First-principles data

crystal & symmetry & functional & result \\
\hline
triclinic SrH$_2$BrF$_8$ & P$\bar{1}$, No. 2 & DFT (r2SCAN) & energy above the hull (EAH) 95 meV per atom; cohesive energy per atom 3.18 eV/atom; mass density 3.31 g cm⁻³ \\
B2HoRu3 & P6/mmm & DFT (r2SCAN) & B quadrupolar coupling constant C$_Q$ (absolute value) 0.173 MHz; highest B NQR frequency 0.086 MHz \\